Calculated properties

- beta-trisilicon tetranitride, Si-site P, charge -2, spin 1/2, about C1 symmetry, nucleus: N with 2 Si at 1.73 Å and 1 P at 1.76 Å, 1.76 Å from the atom with the most spin: DFT-HSE06 (remark: this charge is never the stable one) a_iso(¹⁴N) 1.05 MHz, axial part b of the ¹⁴N hyperfine interaction (A∥ = a_iso + 2b) 2.60 MHz, ¹⁴N quadrupole coupling constant e²qQ/h -2.95 MHz, electric field gradient asymmetry parameter 0.50, atomic spin population (Voronoi partitioning) 0.057 electrons, s-projected spin magnetization within the atom's PAW sphere 0.001 electrons
- wurtzite gallium(III) nitride (P6₃mc, #186), interstitial W, charge +3, spin 1/2, about Cs symmetry, nucleus: N with 4 Ga at 1.94 to 2.08 Å and 1 W at 2.48 Å, 2.48 Å from the atom with the most spin: r2SCAN on HSE06 geometries (remark: in a test radical the isotropic part was over 25% off the all-electron value) a_iso(¹⁴N) -5.23 MHz, axial part b of the ¹⁴N hyperfine interaction (A∥ = a_iso + 2b) -1.25 MHz